{"compound": "MgScPtAu", "space_group": "F-43m", "system": "(110) surface, 4.6 Å film", "method": "DFT-r2SCAN", "specific surface energy [J m⁻²]": 1.17}
{"compound": "cesium magnesium thallium chloride (CsMgTlCl6)", "space_group": "P312, no. 149", "system": "(11-20) surface plane, 13.3 Å thick", "method": "DFT-HSE06", "specific surface energy [J m⁻²]": 0.12}
{"compound": "Mn-Pt-Cu compound MnPt2Cu6", "space_group": "C2/m, no. 12", "system": "(001) surface plane, 11.1 Å thick", "method": "DFT-PBEsol", "remark": "not the ground state", "specific surface energy [J m⁻²]": 1.86}
{"compound": "zirconium palladium oxide (ZrPd2O6)", "space_group": "P-31m, no. 162", "system": "(11-20) surface plane, 5.1 Å thick", "method": "SevenNet-l3i5 (machine-learned potential)", "specific surface energy [J m⁻²]": 1.06}
{"compound": "hafnium silicide (Hf3Si)", "space_group": "Pm-3m, no. 221", "system": "(111) surface plane, 9.7 Å thick", "method": "DFT-r2SCAN", "specific surface energy [J m⁻²]": 1.72}
{"compound": "samarium palladium phosphide (SmPdP)", "space_group": "P6_3/mmc, no. 194", "system": "(11-20) surface plane, 4.1 Å thick", "method": "DFT-r2SCAN", "specific surface energy [J m⁻²]": 1.29}
{"compound": "Ag2CaGeF8", "space_group": "Cmmm, no. 65", "system": "(010) surface plane, 11.4 Å thick", "method": "DFT (LDA)", "remark": "doubtful: it includes the strain energy of another functional's geometry", "specific surface energy [J m⁻²]": 0.21}
{"compound": "ordered Mg0.2Cd0.8O", "space_group": "I4/mmm, no. 139", "system": "(110) surface plane, 9.3 Å thick", "method": "MACE-MPA-0 (machine-learned potential)", "specific surface energy [J m⁻²]": 0.46}
{"compound": "Au-Cu-In-Sn compound Au2Cu3InSn6", "space_group": "P-3m1, no. 164", "system": "(10-10) surface plane, 7.4 Å thick", "method": "DFT-HSE06", "remark": "doubtful: it includes the strain energy of another functional's geometry", "specific surface energy [J m⁻²]": 0.56}
{"compound": "Pt-Ag compound Pt3Ag", "space_group": "R-3m, no. 166", "system": "(11-20) surface plane, 6.9 Å thick", "method": "DFT-r2SCAN", "specific surface energy [J m⁻²]": 1.85}
{"compound": "VRh3Ga2", "space_group": "P4/mmm", "system": "(110) surface, 8.0 Å film", "method": "DFT-HSE06", "remark": "doubtful: it includes the strain energy of another functional's geometry", "specific surface energy [J m⁻²]": 1.82}
{"compound": "TiMn2Al", "space_group": "Fm-3m", "system": "(110) surface, 4.2 Å film", "method": "PBEsol+SOC", "remark": "doubtful: it includes the strain energy of another functional's geometry", "specific surface energy [J m⁻²]": 2.41}
{"compound": "Ir2Mg4GeSi", "space_group": "P-6m2, no. 187", "system": "(11-20) surface plane, 10.5 Å thick", "method": "DFT-HSE06", "remark": "doubtful: it includes the strain energy of another functional's geometry", "specific surface energy [J m⁻²]": 1.42}
{"compound": "YbCuSb", "space_group": "P63mc", "system": "(11-20) surface, 4.5 Å film", "method": "SevenNet-l3i5 (machine-learned potential)", "specific surface energy [J m⁻²]": 0.66}
{"compound": "Fe-Ni compound FeNi2", "space_group": "Cmcm, no. 63", "system": "(001) surface plane, 7.0 Å thick", "method": "DFT-PBEsol", "specific surface energy [J m⁻²]": 2.70}
{"compound": "Ti-Ir compound Ti3Ir", "space_group": "Fm-3m, no. 225", "system": "(110) surface plane, 4.4 Å thick", "method": "DFT-PBEsol", "specific surface energy [J m⁻²]": 2.16}